Simulation summary

clean W(110) surface, surface W atom (bonded to 10 W, and to Al of the adsorbate; level with the adsorbate-free surface's top heavy atom; one of 3 alike) beside reacted AlEt3 (split into C2H5Al (on W) and 2 × C2H5 (on W)), adsorbate coverage of 0.88 per nm²
functional: PBEsol ΔSCF on r²SCAN+rVV10 geometries
remark: its lab check passed, but had no case like this; other products may be lower
binding energy of the W 4f7/2 photoemission line (zero at the Fermi level, calibrated using one measured line): 31.00 eV
binding energy offset of the tungsten 4f7/2 photoemission peak from the substrate's own peak: -0.40 eV

W(110)/amorphous HfO2/W(110) with an excess of 6.2 O atoms nm⁻², W atom (bonded to 3 O at 2.09 to 2.23 Å and 4 W at 2.74 to 3.27 Å; in the electrode's outer plane) in a stack
functional: LAK ΔSCF on r²SCAN geometries
remark: atoms' shifts narrowly missed their lab check; one small model of the interface; the stack has a lower, rebuilt form
tungsten 4f7/2 photoelectron binding energy Eb below the Fermi level, calibrated to one experimental reference line: 31.85 eV
XPS binding-energy shift of W 4f referenced to the average line in the electrode's interior: 0.69 eV